We ran DFT (r2SCAN) on a pair of substitutional manganese (replacing molybdenum) and interstitial hydrogen atoms in Mo in Im-3m, cubic (108-site supercell, 3.62 Å apart, sharing 1 host neighbour, H beside 4 Mo) (remark: not checked against measurements; the functionals find different magnetic states; this functional magnetizes the host in some of these cells, perhaps spuriously) and found that its binding energy (positive for attraction) is 0.041 eV.